- alpha-GaN, calcium incorporated on the gallium sublattice complexed with cadmium incorporated on the gallium sublattice (CaGa–CdGa), charge -1, spin 1/2, about Cs symmetry, nucleus: N with 3 Ga at 1.90 to 1.91 Å and 1 Cd at 2.16 Å, 3.34 Å from the atom with the most spin, mean of 2 alike: r2SCAN on HSE06 geometries (remark: in a test radical the isotropic part was over 25% off the all-electron value) ¹⁴N Fermi contact hyperfine constant 3.40 MHz, ¹⁴N anisotropic hyperfine constant b (A∥ = a + 2b) 2.73 MHz
- wurtzite AlN (space group No. 186), germanium incorporated on the aluminum sublattice complexed with magnesium incorporated on the aluminum sublattice (GeAl–MgAl), charge -1, spin 1/2, about C1 symmetry, nucleus: N with 3 Al at 1.87 to 1.89 Å and 1 Ge at 2.00 Å, 2.0 Å from the atom with the most spin: PBEsol on HSE06 geometries (remark: this charge is never the stable one) ¹⁴N Fermi contact hyperfine constant 67.6 MHz, ¹⁴N anisotropic hyperfine constant b (A∥ = a + 2b) 4.54 MHz, ¹⁴N NQCC 1.54 MHz, atomic spin population (Voronoi partitioning) 0.115 electrons